Computed values

Within r2SCAN, an In atom (neighbours O at 2.10, 2.11, 2.16 and 2.17 Å; nearest metal In at 3.15 Å; 1.96 Å from the defect) with the most spin in its sphere at an O vacancy (charge +1; the missing O was bonded to 2 In and 1 Ga; nearest metals In at 1.9 Å, In at 2.0 Å, Ga at 2.1 Å, Ga at 2.9 Å and In at 3.5 Å) in amorphous InGaZnO4 of low density (5.24 g/cm³) (remark: not checked against measurements; a learned potential made the glass; this method's Ga and In couplings were 30 to 70% too small in two measured radicals; the isotropic part lacks core polarization; this form is never the stable one in HSE06) is found to have an isotropic ¹¹⁵In hyperfine coupling of 2452 MHz, a principal ¹¹⁵In hyperfine value (smallest in size) of 2396 MHz, a principal ¹¹⁵In hyperfine value (middle in size) of 2400 MHz and a principal ¹¹⁵In hyperfine value (largest in size) of 2561 MHz. An In atom (neighbours O at 2.07, 2.10, 2.12 and 2.17 Å; nearest metal Ga at 2.99 Å; 2.06 Å from the defect) with the most spin in its sphere at an O vacancy (charge +1; the missing O was bonded to 3 In and 1 Ga; nearest metals In at 2.1 Å, In at 2.2 Å, In at 2.5 Å, Ga at 3.2 Å and Ga at 3.2 Å) in amorphous In-Ga mixed oxide with a molar In-to-Ga ratio of 1:1 was studied in HSE06 on r2SCAN geometries (remark: not checked against measurements; a learned potential made the glass; this method's Ga and In couplings were 30 to 70% too small in two measured radicals; the isotropic part lacks core polarization; this form is never the stable one in HSE06), where its isotropic ¹¹⁵In hyperfine coupling equals 2218 MHz, its principal ¹¹⁵In hyperfine value (smallest in size) equals 2150 MHz, its principal ¹¹⁵In hyperfine value (middle in size) equals 2156 MHz and its principal ¹¹⁵In hyperfine value (largest in size) equals 2349 MHz.